Formula & Space group & System & Method & Remark & Result & measured \\
\hline
V3CrPt4 & I4/mmm & - & DFT (PBEsol) & doubtful & average volume per atom 13.7 Å³/atom & - \\
zinc-blende AlP & - & - & PBE0-1/3 & - & calculated largest E$_g$ near the Fermi energy 3.622 eV; calculated HOMO-LUMO gap 3.622 eV & band gap 2.5 eV (0 K) \\
HfRu$_3$Zr$_2$ & P4/mmm & substitutional yttrium on the hafnium site, 1 out of 4 & DFT (PBEsol) & - & electronic density of states near the Fermi level (within about 0.4 eV) 0.312 states/eV per atom & - \\
Ga$_4$MgSr(11-20) slab & P-6m2 & 4.4 Å thick film & HISS & - & workfunction 3.76 eV & - \\
hP12-B$_2$W & - & substitutional cadmium on the tungsten site, 1 out of 16 & r2SCAN meta-GGA & - & lattice constant a 3.015 angstrom; lattice constant c 14.09 angstrom; mean dopant-site bond length (CN = 10) 2.464 angstrom; lattice volume change on a per-atom basis 1.173 % & - \\
Co$_3$Ga$_2$Mn(010) slab & Cmmm & 5.9 Å thick film & PBEsol+DMFT & - & largest long-lived d-shell local moment in the paramagnetic state 2.893 Bohr magnetons; max. instantaneous d moment 3.210 Bohr magnetons & - \\
NbPdTe$_2$ & P2$_1$/c & - & rVV10 & - & electronic density of states near the Fermi level (within about 0.4 eV) 0.528 states/eV per atom; Hill-averaged shear modulus G$_H$ 16.42 GPa; modulus of elasticity (Hill average) 43.67 GPa; Poisson's ratio (Voigt–Reuss–Hill average) 0.329 & - \\
CaHfLa$_2$O$_6$(010) slab & P2$_1$/c & 9.0 Å thick film & r2SCAN meta-GGA & - & electron affinity χ 1.81 eV & - \\
Co$_2$SnZr$_2$(100) slab & P4/mbm & 3.5 Å thick film & r2SCAN meta-GGA & - & mean distance to the closest neighbouring atom 2.456 angstrom; film thickness (nucleus to nucleus) 2.170 angstrom; minimum interatomic distance 2.418 angstrom & - \\
In$_2$S$_3$(10-10) slab & R-3c & 5.7 Å thick film & r2SCAN+D4 & - & calculated minimum direct band gap 2.325 eV & bulk In2S3 (β, I41/amd): smallest direct gap 2.0 eV (300 K, optical) \\
ordered Al$_{0.25}$In$_{0.75}$O & Amm2 & - & rSCAN & - & electron effective mass 0.22 m_0 & - \\
CdSe & Fm-3m & substitutional tantalum on the cadmium site, 1 out of 27 & PET-OMat-S (machine-learned potential) & - & energy of substitution 0.33 eV & - \\
Al$_5$TaTi$_4$(110) slab & P2/m & 10.3 Å thick film & optB88-vdW & - & electronic density of states near the Fermi level (within about 0.2 eV) 0.945 states/eV per atom & - \\
ordered Hf$_{0.5}$Zr$_{0.5}$In$_{0.5}$Al$_{0.5}$ & P4mm & neutral hafnium interstitial, supercell of 32 atoms & HISS & - & electronic density of states near the Fermi level (within about 0.4 eV) 0.460 states/eV per atom & - \\
PdPtZr$_6$(100) slab & I4/mmm & 11.7 Å thick film & HSE06 hybrid DFT & - & workfunction 3.76 eV & - \\
Al$_6$MoNb(010) slab & C2/m & 3.9 Å thick film & HSE06 hybrid DFT & - & net spin moment 0.06 μB/atom & - \\
Ba$_6$CaMg(100) slab & I4/mmm & 6.4 Å thick film & r2SCAN meta-GGA & - & workfunction 2.30 eV & - \\
Ag$_8$Cu & P-3m1 & - & optPBE-vdW & - & electronic density of states near the Fermi level (within about 0.4 eV) 0.262 states/eV per atom & - \\
AgGa$_2$Sc$_2$ & P4/mbm & neutral missing scandium atom, supercell of 30 atoms & MS0 & - & electronic density of states near the Fermi level (within about 0.4 eV) 0.627 states/eV per atom & - \\
La2Pd4Zn3In & P-4m2 & neutral La-on-Pd antisite (site 1 of 3), 30-atom cell & DFT (PBEsol) & - & electronic density of states near the Fermi level (within about 0.4 eV) 0.623 states/eV per atom & - \\
H$_6$Mg$_2$Ru(111) slab & Fm-3m & 7.6 Å thick film & vdW-DF-C09 & - & VBM depth below vacuum 5.30 eV & - \\
InBi & P4/nmm & (100) surface, 7.3 Å film & DFT (PBEsol) & - & mean distance to the closest neighbouring atom 3.198 angstrom; film thickness (nucleus to nucleus) 4.795 angstrom; minimum interatomic distance 3.138 angstrom & - \\
Cu$_2$GdIn & Fm-3m & - & PET-OMat-S (machine-learned potential) & - & enthalpy of formation -0.32 eV per atom & - \\
ordered Cd$_{0.75}$Hg$_{0.25}$S & Pm & - & WC & doubtful: it includes the strain energy of another functional's geometry & ΔE$_{mix}$ vs. R3m CdS and R3m HgS 1.215 meV per atom & - \\
Co$_4$Ga$_5$Mn & P4/mmm & - & MACE-MPA-0 (machine-learned potential) & - & enthalpy of formation -0.26 eV per atom & - \\
MgHgPb2As4 & C2 & - & r2SCAN0 & doubtful: the run may have ended in a false, metastable or unconverged electronic or spin state & calculated E$_{gap}$ 0.58 eV & - \\
GaGe$_4$La$_2$Zn$_3$ & P-4m2 & neutral missing lanthanum atom, 30-atom simulation cell, with respect to the elemental phases & WC & doubtful: it includes the strain energy of another functional's geometry & formation enthalpy 3.29 eV & - \\
SSb$_2$Te$_2$ & R-3m & - & r2SCAN+rVV10 & - & average volume per atom 29.9 Å³/atom & - \\
ordered Mg$_{0.5}$Zn$_{1.5}$VO$_4$ & R-3m & - & BEEF-vdW & doubtful: it includes the strain energy of another functional's geometry & ΔE$_{mix}$ vs. Fd-3m Mg$_2$VO$_4$ and Fd-3m Zn$_2$VO$_4$ -3.680 meV per atom & - \\
AsYZr & P4/nmm & substitutional phosphorus on the arsenic site, 1 out of 8 & SG4 & - & electronic density of states near the Fermi level (within about 0.4 eV) 0.796 states/eV per atom & - \\
Au$_2$Ga$_2$SnSr & - & (11-20) film, roughly 9 Å in thickness, outermost Au sites occupied by Ag & DFT (PBEsol) & - & workfunction 3.81 eV & - \\
YSc2In3N6 & P4mm & neutral In-on-Y antisite, 48-atom cell, from the pure elements & r2SCAN+D3(BJ)-ATM & - & formation enthalpy 3.88 eV & - \\